Calculated properties

## ordered Ga$_{0.5}$Al$_{1.5}$BAs$_{3}$ (space group P31m, no. 157)
PBEsol+D3(BJ) results
remark: doubtful: it includes the strain energy of another functional's geometry
ΔE$_{f}$: -0.09 eV/atom